DFT results

Task: estimate the HSE06 result for the complex formed by an aluminum-on-silicon substitution and an arsenic-on-silicon substitution in 4H-carborundum [P63mc] (ground-state structure at each charge state q) (remark: not checked against measurements).
Answer: minimum principal component of the elastic dipole tensor for q = 0 (positive = expansive) 7.6 eV, intermediate principal elastic dipole component, charge 0 (sign convention: positive = expansive) 7.8 eV and highest principal component of the elastic dipole tensor, P_max (charge state 0, positive for expansion of the host) 8.0 eV

Q: What does r2SCAN give for the complex formed by an aluminum-on-scandium substitution and a vacant oxygen site in bixbyite scandium(III) oxide (ground-state structure at each charge state q) (remark: not checked against measurements)?
A: The minimum principal component of the elastic dipole tensor for q = 0 (positive = expansive) is -10.1 eV, the intermediate principal elastic dipole component, charge 0 (sign convention: positive = expansive) is -8.0 eV and the highest principal component of the elastic dipole tensor, P_max (charge state 0, positive for expansion of the host) is -7.5 eV.

Q: What does HSEsol give for a selenium-on-oxygen substitution in zinc monoxide (ground-state structure at each charge state q) (remark: not checked against measurements)?
A: The minimum principal component of the elastic dipole tensor for q = 0 (positive = expansive) is 14.8 eV, the intermediate principal elastic dipole component, charge 0 (sign convention: positive = expansive) is 14.8 eV and the highest principal component of the elastic dipole tensor, P_max (charge state 0, positive for expansion of the host) is 15.1 eV.

Task: estimate the DD-r²SCAN result for Lu on Hf's site next to a vacancy of O in monoclinic HfO2 [P21/c] (in its lowest form at each charge) (remark: not checked against measurements).
Answer: lowest eigenvalue of the elastic dipole tensor in charge state -1, with the Fermi level at the VBM (positive for lattice expansion) 2.5 eV, intermediate principal value of the elastic dipole tensor (positive = expansive) for charge state -1, Fermi level at the VBM 4.5 eV and maximum eigenvalue of the elastic dipole tensor Pij for q = -1 and EF = E_VBM (positive = expansive) 9.3 eV

Q: What does r2SCAN give for Au on Si's site next to Ga on Si's site in diamond cubic Si [Fd-3m] (in its lowest form at each charge)?
A: The lowest eigenvalue of the elastic dipole tensor in charge state -1, with the Fermi level at the VBM (positive for lattice expansion) is -4.8 eV, the intermediate principal value of the elastic dipole tensor (positive = expansive) for charge state -1, Fermi level at the VBM is 3.7 eV and the maximum eigenvalue of the elastic dipole tensor Pij for q = -1 and EF = E_VBM (positive = expansive) is 12.0 eV.

Q: What does r2SCAN give for a substitutional cadmium impurity in germanium (ground-state structure at each charge state q)?
A: The lowest eigenvalue of the elastic dipole tensor in charge state -1, with the Fermi level at the VBM (positive for lattice expansion) is 0.2 eV, the intermediate principal value of the elastic dipole tensor (positive = expansive) for charge state -1, Fermi level at the VBM is 7.4 eV and the maximum eigenvalue of the elastic dipole tensor Pij for q = -1 and EF = E_VBM (positive = expansive) is 7.4 eV.

Task: estimate the DD-r²SCAN result for the complex formed by a magnesium-on-gallium substitution and a beryllium interstitial in gallium mononitride (ground-state structure at each charge state q) (remark: not checked against measurements).
Answer: lowest eigenvalue of the elastic dipole tensor in charge state +1, with the Fermi level at the VBM (positive for lattice expansion) 7.2 eV, intermediate principal value of the elastic dipole tensor (positive = expansive) for charge state +1, Fermi level at the VBM 9.9 eV and maximum eigenvalue of the elastic dipole tensor Pij for q = +1 and EF = E_VBM (positive = expansive) 12.0 eV

Q: What does HSE06 give for the complex formed by a carbon-on-silicon substitution and a gallium-on-silicon substitution in alpha-quartz silicon(IV) oxide [P3221] (ground-state structure at each charge state q) (remark: not checked against measurements)?
A: The lowest eigenvalue of the elastic dipole tensor in charge state -1, with the Fermi level at the VBM (positive for lattice expansion) is -7.7 eV, the intermediate principal value of the elastic dipole tensor (positive = expansive) for charge state -1, Fermi level at the VBM is -5.6 eV and the maximum eigenvalue of the elastic dipole tensor Pij for q = -1 and EF = E_VBM (positive = expansive) is 0.3 eV.

Q: What does DD-r²SCAN give for the complex formed by a magnesium-on-aluminum substitution and a vacant oxygen site in rhombohedral lanthanum aluminum oxide (ground-state structure at each charge state q) (remark: rough, as the host's stress is far from linear; the supercell may bias an open shell's anisotropy; not checked against measurements)?
A: The minimum principal component of the elastic dipole tensor for q = 0 (positive = expansive) is 2.6 eV, the intermediate principal elastic dipole component, charge 0 (sign convention: positive = expansive) is 7.4 eV and the highest principal component of the elastic dipole tensor, P_max (charge state 0, positive for expansion of the host) is 7.8 eV.

Task: estimate the DD-r²SCAN result for the complex formed by a hafnium-on-indium substitution and a nitrogen-on-oxygen substitution in bixbyite indium sesquioxide [Ia-3] (ground-state structure at each charge state q) (remark: not checked against measurements).
Answer: minimum principal component of the elastic dipole tensor for q = 0 (positive = expansive) 0.3 eV, intermediate principal elastic dipole component, charge 0 (sign convention: positive = expansive) 0.7 eV and highest principal component of the elastic dipole tensor, P_max (charge state 0, positive for expansion of the host) 1.9 eV

Q: What does DD-r²SCAN give for Y on Zr's site next to a vacancy of O in HfZrO4 [Pc] (an ordered alloy, in its lowest form at each charge) (remark: not checked against measurements)?
A: The lowest eigenvalue of the elastic dipole tensor in charge state +1, with the Fermi level at the VBM (positive for lattice expansion) is 3.1 eV, the intermediate principal value of the elastic dipole tensor (positive = expansive) for charge state +1, Fermi level at the VBM is 6.4 eV and the maximum eigenvalue of the elastic dipole tensor Pij for q = +1 and EF = E_VBM (positive = expansive) is 9.8 eV.

Q: What does HSE06 give for La on Al's site next to interstitial O in α-Al2O3 [R-3c] (in its lowest form at each charge) (remark: not checked against measurements)?
A: The lowest eigenvalue of the elastic dipole tensor in charge state -2, with the Fermi level at the VBM (positive for lattice expansion) is 21.1 eV, the intermediate principal value of the elastic dipole tensor (positive = expansive) for charge state -2, Fermi level at the VBM is 57.7 eV and the maximum eigenvalue of the elastic dipole tensor Pij for q = -2 and EF = E_VBM (positive = expansive) is 62.4 eV.